DFT results

derived from DFT (r2SCAN) gives Ag2MgSiS4 (I-42m) a band gap of the r2SCAN starting point for G0W0 of 1.98 eV.
derived from DFT (r2SCAN) predicts that LiLu(NO3)4 (P1) (start: r²SCAN) has a band gap of the r2SCAN starting point for G0W0 of 3.83 eV.
derived from DFT (r2SCAN) gives CuScS2 (P3m1) a band gap of the r2SCAN starting point for G0W0 of 1.17 eV.
derived from DFT (r2SCAN) gives NiPtS2 (Pmna) a band gap of the r2SCAN starting point for G0W0 of 0.15 eV.
derived from DFT (r2SCAN) gives KNaAg2(NO3)2F2 (Imm2) a band gap of the r2SCAN starting point for G0W0 of 1.84 eV.
derived from DFT (r2SCAN) gives NaLiLu2(NO3)8 (P1) a band gap of the r2SCAN starting point for G0W0 of 3.90 eV.
derived from DFT (r2SCAN) predicts that Rb2K3Ag4TbCu4F32 (P4) (start: r²SCAN) (remark: 4f levels left out) has a band gap of the r2SCAN starting point for G0W0 of 1.85 eV.
derived from DFT (r2SCAN) predicts that Cs2PbSn (C2/c) (start: r²SCAN) has a band gap of the r2SCAN starting point for G0W0 of 1.20 eV.
derived from DFT (r2SCAN) gives Rb2PbSn (C2/c) (start: r²SCAN) a band gap of the r2SCAN starting point for G0W0 of 1.00 eV.
derived from DFT (r2SCAN) predicts that RbLi(NO3)2 (P-421m) has a band gap of the r2SCAN starting point for G0W0 of 3.94 eV.
derived from DFT (r2SCAN) gives CuSi2N3 (Cmc21) a band gap of the r2SCAN starting point for G0W0 of 2.12 eV.
derived from DFT (r2SCAN) predicts that KTaS4 (P1) has a band gap of the r2SCAN starting point for G0W0 of 1.68 eV.
derived from DFT (r2SCAN) predicts that BaV2O2F8 (P-1) has a band gap of the r2SCAN starting point for G0W0 of 3.98 eV.
derived from DFT (r2SCAN) gives Zr7O8N4 (P1) a band gap of the r2SCAN starting point for G0W0 of 3.29 eV.
derived from DFT (r2SCAN) gives (NH4)2Rb3Al4TaF22 (P1) a band gap of the r2SCAN starting point for G0W0 of 4.84 eV.
derived from DFT (r2SCAN) predicts that AlWO4 (C2/m) has a band gap of the r2SCAN starting point for G0W0 of 1.39 eV.
derived from DFT (r2SCAN) predicts that Ba2InV3O11 (P21/c) has a band gap of the r2SCAN starting point for G0W0 of 3.55 eV.
DFT (r2SCAN) gives Ba2CrMn2P2O2 (I4/mmm) (start: r²SCAN) a band gap of the r2SCAN starting point for G0W0 of 0.85 eV.
derived from DFT (r2SCAN) predicts that (H3O)2KV3(HF)6F18 (R-3) (start: r²SCAN) has a band gap of the r2SCAN starting point for G0W0 of 3.71 eV.
derived from DFT (r2SCAN) gives Rb2K2TiSiF12 (P-3m1) a band gap of the r2SCAN starting point for G0W0 of 5.21 eV.
derived from DFT (r2SCAN) predicts that Na3Si3N5 (P-1) has a band gap of the r2SCAN starting point for G0W0 of 3.46 eV.
DFT (r2SCAN) gives SrPbLaFeO6 (P21) (start: r²SCAN) a band gap of the r2SCAN starting point for G0W0 of 0.98 eV.
derived from DFT (r2SCAN) gives Li5In2VS8 (P-42m) a band gap of the r2SCAN starting point for G0W0 of 1.86 eV.
derived from DFT (r2SCAN) predicts that KCO3 (P21212) has a band gap of the r2SCAN starting point for G0W0 of 5.17 eV.
derived from DFT (r2SCAN) predicts that K2Mo2O7 (C2/c) (start: r²SCAN) has a band gap of the r2SCAN starting point for G0W0 of 4.53 eV.
DFT (r2SCAN) gives Ni3O4 (Cmmm) (start: r²SCAN) a band gap of the r2SCAN starting point for G0W0 of 0.72 eV.
derived from DFT (r2SCAN) gives In(NO3)3 (R-3c) (start: r²SCAN) a band gap of the r2SCAN starting point for G0W0 of 3.84 eV.
derived from DFT (r2SCAN) gives K3Ti2NH3OF15 (P1) a band gap of the r2SCAN starting point for G0W0 of 2.19 eV.
derived from DFT (r2SCAN) predicts that RbNa(NO3)2 (Pc) (start: r²SCAN) has a band gap of the r2SCAN starting point for G0W0 of 3.70 eV.
derived from DFT (r2SCAN) predicts that AlTaO4 (C2/m) has a band gap of the r2SCAN starting point for G0W0 of 4.64 eV.
derived from DFT (r2SCAN) gives K8SrCaW4ReO20(AsO4) (R3) a band gap of the r2SCAN starting point for G0W0 of 3.02 eV.
derived from DFT (r2SCAN) gives Li6Ba6In6NHOF36 (P1) (start: r²SCAN) a band gap of the r2SCAN starting point for G0W0 of 1.71 eV.